DFT results

ordered Ba0.5Sr0.5Au2 (C2/m) by BEEF-vdW -> density of states within about 0.4 eV of the Fermi level 0.359 states/eV per atom
Al6Ga3ZrHf2 (Fmmm), (001)-plane biaxial strain: +1.6% by DFT-PBEsol -> density of states within about 0.4 eV of the Fermi level 0.313 states/eV per atom, energy relative to the unstrained cell 7.763 meV/atom, mean in-plane stress, positive in tension 4.374 GPa
AlB2-type yttrium diboride by MS-PBEl -> density of states within about 0.4 eV of the Fermi level 0.312 states/eV per atom
BiScLuTe (P1) by DFT-r2SCAN -> density of states within about 0.4 eV of the Fermi level 0.524 states/eV per atom, highest zone-centre vibration of the computed cell 186.4 cm⁻¹, energy of mixing from Sc2BiTe and Lu2BiTe in the R-3m structure -0.893 meV/atom
AlCdSbO (Cm) by HISS -> density of states within about 0.4 eV of the Fermi level 0.099 states/eV per atom
RhPt3B4 (C222) by DFT-r2SCAN -> density of states within about 0.4 eV of the Fermi level 0.218 states/eV per atom, highest zone-centre vibration of the computed cell 921.7 cm⁻¹
In2Rh4Nb3Ta (Amm2) by r2SCAN+rVV10 -> density of states within about 0.4 eV of the Fermi level 0.773 states/eV per atom
GaAl2Zn6V3 (C2/m), 4 GPa by BEEF-vdW -> density of states within about 0.4 eV of the Fermi level 0.404 states/eV per atom
In2Ga3P3Te3 (Pmm2) by SCAN -> density of states within about 0.4 eV of the Fermi level 0.065 states/eV per atom
ordered Mo0.5W0.5S3 (C2/m) by DFT (LDA) -> density of states within about 0.4 eV of the Fermi level 0.598 states/eV per atom, shear modulus (Hill average) 50.54 GPa, Young's modulus (Hill average) 129.1 GPa, highest zone-centre vibration of the computed cell 497.6 cm⁻¹, Poisson's ratio (Hill average) 0.277, longitudinal speed of sound in a polycrystal 5.500 km/s
ZrTaSi (I4/mmm) by DFT-PBEsol (remark: doubtful: it relaxed to a cell whose proportions differ from the given one's by over 8%) -> density of states within about 0.4 eV of the Fermi level 0.598 states/eV per atom, highest zone-centre vibration of the computed cell 396.7 cm⁻¹
ordered Sn0.5Si0.5Pb (R3m) by rev-vdW-DF2 -> density of states within about 0.4 eV of the Fermi level 0.201 states/eV per atom
PtNiCoFe (Pmmm) by DFT-r2SCAN -> density of states within about 0.4 eV of the Fermi level 0.560 states/eV per atom, spin polarisation near the Fermi level -49.57 %, highest zone-centre vibration of the computed cell 272.8 cm⁻¹, largest spin moment on one atom 3.221 μB, energy of mixing from FeCoNi2 and FeCoPt2 in the P4/mmm structure -23.00 meV/atom
Sn2Rh4VNb (Cmmm) by WC (remark: not the ground state) -> density of states within about 0.4 eV of the Fermi level 0.736 states/eV per atom, spin polarisation near the Fermi level 36.12 %, largest spin moment on one atom 1.521 μB
Ta2CrMn2Co (C2/m) by DFT-PBEsol -> density of states within about 0.4 eV of the Fermi level 1.259 states/eV per atom, shear modulus (Hill average) 109.3 GPa, Young's modulus (Hill average) 289.3 GPa, highest zone-centre vibration of the computed cell 343.6 cm⁻¹, energy of mixing from Ta2CrMn3 and Ta2CrCo3 in the R-3m structure -10.94 meV/atom, Poisson's ratio (Hill average) 0.323
AgPd3Zr2 (P4mm) by HSEsol -> density of states within about 0.4 eV of the Fermi level 0.311 states/eV per atom
In2ZnCo6Sc3 (C2/m) by DFT-PBEsol -> density of states within about 0.4 eV of the Fermi level 0.861 states/eV per atom, shear modulus (Hill average) 64.32 GPa, Young's modulus (Hill average) 168.5 GPa, Poisson's ratio (Hill average) 0.310, longitudinal speed of sound in a polycrystal 5.451 km/s, transverse speed of sound in a polycrystal 2.859 km/s
AuZr (P4/nmm) by revTPSS -> density of states within about 0.4 eV of the Fermi level 0.546 states/eV per atom
Ti2TaN3 (P31m) by vdW-DF2 -> density of states within about 0.4 eV of the Fermi level 0.769 states/eV per atom
B7P2N3Sb2 (R3m) by DFT-r2SCAN -> density of states within about 0.4 eV of the Fermi level 0.134 states/eV per atom
TiZrTa2Si2 (C2/m) by DFT-r2SCAN -> density of states within about 0.4 eV of the Fermi level 0.583 states/eV per atom, highest zone-centre vibration of the computed cell 414.7 cm⁻¹, energy of mixing from TaTiSi and TaZrSi in the I4/mmm structure 3.898 meV/atom
AlZn3 (Pm-3m) by r2SCAN+SOC -> density of states within about 0.4 eV of the Fermi level 0.270 states/eV per atom
SnSb2As (Pmm2) by DFT-PBEsol -> density of states within about 0.4 eV of the Fermi level 0.457 states/eV per atom, highest zone-centre vibration of the computed cell 151.2 cm⁻¹
TiV3Rh2Pt2 (Fmmm) by DFT-r2SCAN -> density of states within about 0.4 eV of the Fermi level 0.946 states/eV per atom, highest zone-centre vibration of the computed cell 304.9 cm⁻¹, energy of mixing from V2RhPt and Ti2RhPt in the P4/mmm structure 18.51 meV/atom